DFT results

## F diffusion along the Σ7 (321)[-111] symmetric tilt grain boundary in bcc Mo
DFT-r2SCAN results
remark: this method missed its lab check
segregation energy referenced to the solute's lowest-energy site in bulk Mo (negative values favor segregation): -2.69 eV

## α-AlF3(01-12) at its fivefold site, top Al atom (originally bonded to 5 F) carrying 2 acnac (the surface has 2 F fewer; acnac = 4-iminopent-2-en-2-olate), 1.92 nm² cell
r2SCAN+rVV10 results
remark: a state may be metastable
atoms-in-molecules (AIM) Bader charge of Al: 2.64 e
total net charge on the ligands (Bader): -1.60 e
outward displacement of the Al atom: 0.34 Å
smallest bond length linking the aluminum atom to the surface: 1.79 Å
number of surface atoms still bonded to the Al atom: 4

## diamond (carbon), H–S complex (H_{i}–S_{C}), net magnetization 0 μB (q = +1), 1 μB (q = 0)
DFT-r2SCAN results
remark: the carrier changes its orbital on the way; from an extrapolated curve; such barriers missed their lab check, and real ones can be far lower
classical barrier for electron capture at charge state +1 (configuration-coordinate diagram): 0.36 eV

## 3C-silicon carbide (F-43m), Al–Al complex (Al_{Si}–Al_{Si}), 3C polytype, charge -1, spin 1/2, about C2v symmetry, nucleus: Si with 4 C at 1.83 to 1.89 Å, 1.83 Å from the atom with the most spin, mean of 2 alike
PBEsol on HSE06 geometries results
∫(ρ↑ − ρ↓) dV over the atom's Voronoi cell: 0.005 electrons